| Crystal | Case | Functional | Remark | Result |
|---|---|---|---|---|
| otherwise H-covered Si(110) | reaction SnH3* + H* → SnH2* + H2(g) (elimination from an adsorbed fragment; the group's H leaves with the other site's H) at two bonded surface atoms (Ge-SnH3 and Ge-H), 1.25 nm² cell | HSE06-D3(BJ)//r²SCAN+rVV10 | not checked against measurements; the path's product lies well above the lowest | reverse barrier (from the adsorbed products) 0.19 eV |
| amorphous Si3N4 with 4.3 F and 4.3 NH per nm² | etch step (*N)2SiF2 + Cl(g) → (*N)SiClF2 + *N• (Cl• breaking the Si-N back bond, from the Si side; once the site has reacted with 1 HF), at a site where one Si atom starts bonded to F at 1.58, F at 1.58, N at 1.73, N at 1.74 Å, 1.16 nm² cell | RPBE//r²SCAN+rVV10 | r2SCAN+rVV10 missed its lab check on barriers; a barrierless path may exist; a higher saddle may lie on the way; a lower path may exist; any barrier to the etchant's arrival is left out; its edge-sharing tetrahedra may be unusually reactive; one patch of a glass that a learned potential made; one site of one small amorphous model; semilocal DFT tends to lower or remove radicals' barriers; the product is barely a minimum; the saddle covers only a later part of the step; the saddle covers only part of the step; the surface is metastable, as it has a lower form | reverse barrier 0.01 eV |
| dangling bond of Si3≡Si• type near the Si(001)/HfSiO4 interface | 0.6 Å into the Si from interface 1, the upper (001) face of Si against HfSiO4, total charge 0, reaction: Si• + HF → Si-F + H | HISS | one path at one site in one model; the released atom ends up bonded, not free; the climb out of an intermediate well exceeds this barrier; more than one step, with one saddle converged; not checked against measurements | reverse barrier 0.55 eV |
| H/Ge(111) at a coverage of one H on every top-layer Ge atom | etch step (*Ge)GeF3 + HF(g) + HF(g) → *GeH + GeF4(g) + HF(g) (HF breaking the last Ge-Ge back bond, with a second HF as the proton's relay; once the site has reacted with 2 HF), 1.25 nm² supercell | RPBE//r²SCAN+rVV10 | r2SCAN+rVV10 missed its lab check on barriers; may include the relief of strain in an etched pit; other bonds change too | reverse barrier (from the adsorbed products) 1.11 eV |
| pristine amorphous InGaZnO4 | etch step COF2(g) → COF (on 1 Ga and 1 O) + F (on 2 Zn), with the surface's O-Ga and In-O formed (COF2 breaking its C-F bond), 1.16 nm² supercell | HSE06-D3(BJ)//r²SCAN+rVV10 | not checked against measurements; a higher saddle may lie on the way; one patch of a glass that a learned potential made; the path starts from an adduct; the saddle covers only a later part of the step; the saddle covers only part of the step | reverse barrier 0.71 eV |
| (2×1)-reconstructed Si(100) carrying one Cl on every dimer atom | etch step (*Ge)2(*SiCl)SiCl + Cl(g) → (*Ge)(*SiCl)SiCl2 + *Ge• (Cl• breaking the Si-Ge back bond, from the Si side; Ge in place of two of the site's Si neighbours), surface unit cell of 1.18 nm² | r²SCAN+rVV10 | this method missed its lab check on barriers; its electronic state is in doubt; semilocal DFT tends to lower or remove radicals' barriers; the saddle covers only part of the step; the saddle may be that of another motion | reverse barrier 1.31 eV |
| clean Ta(110) | reaction Mo(CO)6 → Mo(CO)5* + CO* (dissociative adsorption), surface cell area 1.23 nm² | RPBE//r²SCAN+rVV10 | r2SCAN+rVV10 missed its lab check on barriers; a higher saddle may lie on the way; the saddle covers only a later part of the step; the saddle covers only part of the step; the saddle may be that of another motion | reverse barrier 0.34 eV |
| α-quartz SiO2(0001) with 9.7 geminal silanols per nm² | etch step (*O)2Si(OH)2 + HCl(g) + H2O(g) → (*O)2SiCl(OH) + H2O(g) + H2O(g) (HCl replacing OH, with H2O as the proton's relay), 1.44 nm² cell | r²SCAN+rVV10 | this method missed its lab check on barriers; a higher saddle may lie on the way; the saddle covers only a later part of the step; the saddle covers only part of the step | reverse barrier (from the adsorbed products) 0.51 eV |
| O-vacancy defect near the SiO2/Si(001) interface, structure 3 | 2.0 Å into the amorphous SiO2 from interface 1, total charge +1, reaction: among the atoms of Si-H-Si, a step that breaks Si-H and forms Si-Si and O-H | HISS | one path at one site in one model; a more direct path may be much lower; the products have a lower arrangement; not checked against measurements | reverse barrier 1.91 eV |
| dangling bond of Ge3≡Ge• type near the Ge(001)/HfO2 interface | 0.6 Å into the Ge from interface 1, the upper (001) face of Ge against HfO2, total charge 0, reaction: Ge• + HCl → Ge-Cl + H | r2SCAN | one path at one site in one model; the released atom ends up bonded, not free; an end point may not be fully relaxed; more than one step, with one saddle converged; not checked against measurements | reverse barrier 0.45 eV |
| clean Pt(111) | reaction MoOCl4 → MoOCl3* + Cl* (dissociative adsorption), surface cell area 1.07 nm² | r²SCAN+rVV10 | this method missed its lab check on barriers; a barrierless path may exist; a higher saddle may lie on the way; its electronic state is in doubt; the path was followed in a higher electronic state; the saddle covers only a later part of the step; the saddle covers only part of the step | reverse barrier 0.33 eV |
| amorphous HfO2 with 6.7 F per nm² | etch step *HfF4 + HF(g) → *HfF4-F + H (on 1 O), where F is shared with Hf (HF splitting its H-F bond), at a site where one Hf atom starts bonded to O at 1.96, O at 2.03, O at 2.03, F at 2.16, F at 2.18, F at 2.25, F at 2.43 Å, 1.19 nm² cell | HSE06-D3(BJ)//r²SCAN+rVV10 | not checked against measurements; a barrierless path may exist; a higher saddle may lie on the way; one patch of a glass that a learned potential made; one site of one small amorphous model; other bonds change too; the product isn't quite the equation's; the saddle covers only a later part of the step; the saddle covers only part of the step; the surface is metastable, as it has a lower form | reverse barrier 0.09 eV |